DFT results

compound & space group & functional & result \\
\hline
triclinic C$_{10}$H$_{13}$Cl$_{3}$S$_{2}$Se & P$\bar{1}$, no. 2 & r2SCAN+rVV10 & electron density of states mass 14 m_e; effective density of conduction states at 300 K 1.3e+21 per cm³; distance to the next conduction band 0.00 eV; hole mass 22 m_e; hole density of states mass 12 m_e; effective density of valence states at 300 K 1e+21 per cm³ \\
monoclinic Cd$_{2}$Ba$_{5}$Sb$_{4}$O$_{2}$ & C2/m, no. 12 & r2SCAN+rVV10 & electron density of states mass 0.62 m_e; effective density of conduction states at 300 K 1.2e+19 per cm³; distance to the next conduction band 0.84 eV; hole mass 0.33 m_e; hole density of states mass 0.58 m_e; effective density of valence states at 300 K 1.1e+19 per cm³ \\
monoclinic Ru$_{2}$ZnBa$_{6}$O$_{12}$ & C2/m, no. 12 & DFT (r2SCAN) & electron density of states mass 17 m_e; effective density of conduction states at 300 K 1.8e+21 per cm³; distance to the next conduction band of its spin 0.01 eV; hole mass 5.4 m_e; hole density of states mass 5.9 m_e; effective density of valence states at 300 K 3.6e+20 per cm³ \\
rhombohedral NbRbBr$_{3}$Cl$_{3}$ & R3m, no. 160 & r2SCAN+rVV10 & electron density of states mass 6.4 m_e; effective density of conduction states at 300 K 4.1e+20 per cm³; distance to the next conduction band 0.00 eV; hole mass 1.7 m_e; hole density of states mass 3.6 m_e; effective density of valence states at 300 K 1.7e+20 per cm³ \\
Ba3CoPu2O9 & P-3m1 & r2SCAN+U & electron density of states mass 24 m_e; effective density of conduction states at 300 K 3e+21 per cm³; distance to the next conduction band of its spin 0.00 eV; hole mass 9.9 m_e; hole density of states mass 12 m_e; effective density of valence states at 300 K 9.8e+20 per cm³ \\
monoclinic Al$_{2}$O$_{3}$ & C2/c, no. 15 & DFT (r2SCAN) & electron density of states mass 0.45 m_e; effective density of conduction states at 300 K 7.5e+18 per cm³; distance to the next conduction band 3.74 eV; hole mass 3.4 m_e; hole density of states mass 4.5 m_e; effective density of valence states at 300 K 2.4e+20 per cm³ \\
triclinic Ge$_{5}$Si$_{11}$ & P1, no. 1 & DFT (r2SCAN) & electron density of states mass 1.2 m_e; effective density of conduction states at 300 K 3.2e+19 per cm³; distance to the next conduction band 0.15 eV; hole mass 0.32 m_e; hole density of states mass 0.79 m_e; effective density of valence states at 300 K 1.7e+19 per cm³ \\
orthorhombic FeCu$_{2}$GeS$_{4}$ & Pmn2$_{1}$, no. 31 & DFT (r2SCAN) & electron density of states mass 15 m_e; effective density of conduction states at 300 K 1.5e+21 per cm³; distance to the next conduction band of its spin 0.00 eV; hole mass 4.1 m_e; hole density of states mass 7.8 m_e; effective density of valence states at 300 K 5.5e+20 per cm³ \\
Zr6Nb2O17 & C2 & DFT (r2SCAN) & electron density of states mass 7.1 m_e; effective density of conduction states at 300 K 4.8e+20 per cm³; distance to the next conduction band 0.00 eV; hole mass 3.2 m_e; hole density of states mass 3.1 m_e; effective density of valence states at 300 K 1.4e+20 per cm³ \\
monoclinic Ac$_{2}$SmTl$_{3}$Se$_{6}$ & C2/m, no. 12 & r2SCAN+rVV10 & electron density of states mass 2.0 m_e; effective density of conduction states at 300 K 7.1e+19 per cm³; distance to the next conduction band 0.09 eV; hole mass 0.34 m_e; hole density of states mass 0.34 m_e; effective density of valence states at 300 K 4.9e+18 per cm³ \\
tetragonal MnKAs & P4/nmm, no. 129 & r2SCAN+rVV10 & electron density of states mass 3.5 m_e; effective density of conduction states at 300 K 1.7e+20 per cm³; distance to the next conduction band of its spin 0.00 eV; hole mass 0.74 m_e; hole density of states mass 2.8 m_e; effective density of valence states at 300 K 1.2e+20 per cm³ \\
monoclinic Hg$_{2}$K$_{3}$SbO$_{6}$ & C2/m, no. 12 & DFT (r2SCAN) & electron density of states mass 0.54 m_e; effective density of conduction states at 300 K 9.8e+18 per cm³; distance to the next conduction band 2.57 eV; hole mass 2.3 m_e; hole density of states mass 3.8 m_e; effective density of valence states at 300 K 1.8e+20 per cm³ \\
monoclinic ErCsGeSe$_{3}$ & P2$_{1}$/m, no. 11 & r2SCAN+rVV10 & electron density of states mass 1.5 m_e; effective density of conduction states at 300 K 4.5e+19 per cm³; distance to the next conduction band 0.87 eV; hole mass 0.91 m_e; hole density of states mass 2.4 m_e; effective density of valence states at 300 K 9.5e+19 per cm³ \\
Fe3TiSn2(PO4)6 & R3 & r2SCAN+U & electron density of states mass 7.4 m_e; effective density of conduction states at 300 K 5.1e+20 per cm³; distance to the next conduction band of its spin 1.09 eV; hole density of states mass 10 m_e; effective density of valence states at 300 K 8.5e+20 per cm³; distance to the next valence band of its spin 0.41 eV \\
trigonal Cm$_{2}$SiCl$_{2}$ & P$\bar{3}$m1, no. 164 & r2SCAN+rVV10 & electron density of states mass 0.62 m_e; effective density of conduction states at 300 K 1.2e+19 per cm³; distance to the next conduction band of its spin 0.00 eV; hole mass 1.2 m_e; hole density of states mass 2.4 m_e; effective density of valence states at 300 K 9.6e+19 per cm³ \\
orthorhombic NpSc$_{2}$MnO$_{8}$ & Cmmm, no. 65 & DFT (r2SCAN) & electron density of states mass 2.4 m_e; effective density of conduction states at 300 K 9.3e+19 per cm³; distance to the next conduction band of its spin 0.00 eV; hole mass 23 m_e; hole density of states mass 13 m_e; effective density of valence states at 300 K 1.2e+21 per cm³ \\
triclinic MoLuO$_{4}$Cl & P$\bar{1}$, no. 2 & DFT (r2SCAN) & electron density of states mass 1.9 m_e; effective density of conduction states at 300 K 6.8e+19 per cm³; distance to the next conduction band 0.24 eV; hole mass 1.9 m_e; hole density of states mass 5.8 m_e; effective density of valence states at 300 K 3.5e+20 per cm³ \\
triclinic W$_{2}$FeLi$_{4}$SbO$_{12}$ & P1, no. 1 & r2SCAN+U & electron density of states mass 0.87 m_e; effective density of conduction states at 300 K 2e+19 per cm³; distance to the next conduction band of its spin 0.22 eV; hole mass 4.5 m_e; hole density of states mass 7.1 m_e; effective density of valence states at 300 K 4.8e+20 per cm³ \\
CuAl2Se3I & Cm & r2SCAN+rVV10 & electron density of states mass 0.24 m_e; effective density of conduction states at 300 K 3e+18 per cm³; distance to the next conduction band 0.24 eV; hole mass 1.2 m_e; hole density of states mass 2.1 m_e; effective density of valence states at 300 K 7.9e+19 per cm³ \\
Cr(SH)S & Pnma & DFT (r2SCAN) & electron density of states mass 0.33 m_e; effective density of conduction states at 300 K 4.7e+18 per cm³; distance to the next conduction band of its spin 0.75 eV; distance to the conduction bottom of the other spin 0.53 eV; hole mass 1.1 m_e; hole density of states mass 1.1 m_e \\
AcAlF6 & R-3m & DFT (r2SCAN) & electron density of states mass 0.45 m_e; effective density of conduction states at 300 K 7.6e+18 per cm³; distance to the next conduction band 1.62 eV; hole mass 2.7 m_e; hole density of states mass 3.3 m_e; effective density of valence states at 300 K 1.5e+20 per cm³ \\
Mn3(AsO4)2 & P21/c & r2SCAN+U & electron density of states mass 0.29 m_e; effective density of conduction states at 300 K 4e+18 per cm³; distance to the next conduction band of its spin 1.21 eV; distance to the conduction bottom of the other spin 0.04 eV; hole mass 2.6 m_e; hole density of states mass 4.0 m_e \\
rhombohedral BiLuO$_{3}$ & R$\bar{3}$, no. 148 & DFT (r2SCAN) & electron density of states mass 0.92 m_e; effective density of conduction states at 300 K 2.2e+19 per cm³; distance to the next conduction band 2.04 eV; hole mass 3.5 m_e; hole density of states mass 4.5 m_e; effective density of valence states at 300 K 2.4e+20 per cm³ \\
monoclinic BiAgSrSe$_{3}$ & P2$_{1}$/m, no. 11 & r2SCAN+rVV10 & electron density of states mass 0.70 m_e; effective density of conduction states at 300 K 1.5e+19 per cm³; distance to the next conduction band 0.53 eV; hole mass 1.1 m_e; hole density of states mass 3.1 m_e; effective density of valence states at 300 K 1.4e+20 per cm³ \\